Computed values

We ran DFT-LDA on NbW (space group P4/nmm) (remark: doubtful: it includes the strain energy of another functional's geometry) and found that its energy difference ΔE with respect to the Fd3̄m ordered configuration is 22.33 meV atom⁻¹.